Calculated properties

URhSn5 (No. 123) / GGA-PBEsol / net spin moment 0.33 μB/atom
W5Mn (No. 65) / HSE06 / net spin moment 0.39 μB/atom
Sc2Ru4GaZn (No. 123) / vdW-DF2 / V/N 16.3 A^3/atom
Ir4CoAl5 (No. 123), (001)-plane biaxial strain: +2.4% / r²SCAN / net spin moment 0.06 μB/atom
CoPd2NiGe8 (No. 5) / r²SCAN / V/N 15.9 A^3/atom
Co3CuSn4 (No. 156) / optB86b-vdW / DOS within ~0.2 eV of EF 1.079 states/eV per atom / spin polarization P close to the Fermi level -48.06 % / largest atomic spin magnetic moment 1.622 μ_B
Pb2TiO4 (No. 139), under 3 GPa / HSE06 / relative change in volume ΔV/V0 -2.051 %
Ru2Ni3 (Immm) / GGA-PBEsol / density 10.82 g/cm³ / mean NN distance 2.522 Å / length of lattice vector a 2.555 Å / unit-cell parameter b 3.597 Å / unit-cell parameter c 12.63 Å / average Ru-site bond length (12 nearest neighbors) 2.541 Å
WN (No. 186), starting from the P63mc structure / GGA-PBEsol / length of lattice vector a 5.681 Å / unit-cell parameter c 5.732 Å / density 16.41 g/cm³ / mean NN distance 2.156 Å / minimum W–neighbor distance d_min 2.148 Å; vs expt.: WN (phase not stated): density 15940 kg/m³
CeCdPO (R-3m) / GGA-PBEsol / net spin moment 0.25 μB/atom
GaNbF8 (No. 38), in the unit cell of InNbF8 / HSE06+D3 / mean NN distance 1.832 Å / average Ga-site bond length (6 nearest neighbors) 2.059 Å
In3Sb2As (No. 119) / r²SCAN (remark: without LO-TO splitting) / maximum zone-center phonon frequency (no LO-TO splitting) 196 cm^-1
Ti2Ag (I4/mmm), -2.25% uniaxial strain along [001], other dimensions held / mBEEF / DOS within ~0.2 eV of EF 0.461 states/eV per atom / average electron speed at the Fermi level 4.230 10⁵ m/s
CoPt6Ni5 (Immm) / PET-OMat-S (machine-learned potential) / ΔHf -0.10 eV per atom
Na3MoO4 (No. 121) / TM / net spin moment 0.12 μB/atom
Cd4S3Te (No. 65) / HSE06 / theoretical bandgap energy 0.00 eV